Relaxed structures from a DFT study of the reaction Ni(CH2CHCH2)2* → Ni(CH2CHCH2)(CH2CHCH)* + H* on Ni-terminated δ-Ni2Si(100) (axes b < a < c) precovered with 6.7 CH3 per nm²

They can include metastable forms and reference structures, such as a clean host or a free molecule. Learned potentials proposed many of the starting structures, and made any amorphous part.

A slab (C7H21Ni48Si24), relaxed in rev-vdW-DF2 with the first 32 atoms held:
100
Lattice="10.2355 0 0 -0.551 10.2207 0 0 0 27.5" pbc="T T F"
Ni 0.311 1.679 6
Ni 7.85 4.234 6
Ni 5.154 6.789 6
Ni 2.457 9.344 6
Ni 4.737 0.949 6.646
Ni 2.041 3.504 6.646
Ni 9.58 6.059 6.646
Ni 6.883 8.614 6.646
Si 9.008 0.055 6.872
Si 6.311 2.61 6.872
Si 3.615 5.165 6.872
Si 0.918 7.72 6.872
Si 2.542 1.332 7.232
Si -0.155 3.887 7.232
Si 7.384 6.443 7.232
Si 4.687 8.998 7.232
Ni 8.507 2.226 7.459
Ni 5.81 4.782 7.459
Ni 3.114 7.337 7.459
Ni 0.417 9.892 7.459
Ni 6.777 0.401 8.104
Ni 4.081 2.956 8.104
Ni 1.384 5.511 8.104
Ni 8.923 8.067 8.104
Ni 0.762 2.154 8.508
Ni 8.3 4.709 8.508
Ni 5.604 7.264 8.508
Ni 2.907 9.819 8.508
Ni 9.268 0.329 9.154
Ni 6.571 2.884 9.154
Ni 3.874 5.439 9.154
Ni 1.178 7.994 9.154
Si 4.978 1.223 9.33
Si 9.841 6.314 9.33
Si 7.13 8.875 9.304
Si 2.294 3.771 9.444
Si 8.742 2.473 9.796
Si 6.017 5.042 9.764
Si 3.362 7.558 9.764
Si 0.65 10.14 9.796
Ni 7.64 6.694 9.926
Ni 4.924 9.267 9.926
Ni 2.764 1.568 9.989
Ni 0.068 4.122 9.989
Ni 4.468 3.342 10.516
Ni 1.748 5.919 10.516
Ni 7.191 0.861 10.554
Ni 9.36 8.505 10.554
Ni 0.43 1.804 11.012
Ni 7.845 4.298 11.033
Ni 5.262 6.903 11.023
Ni 2.521 9.342 11.033
Ni 6.873 8.604 11.524
Ni 4.694 0.926 11.566
Ni 9.559 6.014 11.566
Ni 2.117 3.585 11.729
Si 6.261 2.603 12.058
Ni 5.652 4.81 12.111
Ni 3.15 7.18 12.111
Si 0.914 7.67 12.058
Si 8.388 10.203 12.054
Ni 8.493 2.181 12.213
Ni 0.372 9.876 12.213
Si 7.338 6.384 12.305
Si 4.631 8.949 12.305
Si 2.546 1.364 12.394
Si -0.124 3.893 12.394
Ni 6.739 0.376 12.871
Ni 8.9 8.027 12.871
Ni 4.164 2.951 12.951
Ni 1.374 5.595 12.951
Si 3.656 5.208 13.26
C 1.858 0.572 14.037
H 8.64 2.284 14.048
C 9.358 3.164 14.037
H 0.468 10.028 14.048
C 7.736 6.816 14.197
C 5.041 9.37 14.197
H 8.512 7.602 14.532
H 5.784 10.187 14.532
H 2.691 0.077 14.554
H 1.478 1.403 14.648
H -0.027 2.829 14.648
H 8.819 3.968 14.554
H 8.088 5.888 14.67
H 6.803 7.138 14.675
H 5.413 8.455 14.675
H 4.096 9.67 14.67
C 4.192 2.612 14.881
C 1.034 5.605 14.881
C 4.164 5.745 15.036
H 4.348 1.538 15.052
H -0.046 5.703 15.052
H 5.242 5.578 15.173
H 3.939 6.813 15.173
H 5.032 3.173 15.316
H 1.549 6.473 15.316
H 3.254 2.922 15.365
H 1.394 4.684 15.365
H 3.625 5.176 15.805
